{"compound": "Y₃Pd₂Mg₄", "space_group": "C2/m", "method": "r²SCAN", "average distance from the Mg site to its 3 nearest neighbors [Å]": 2.992}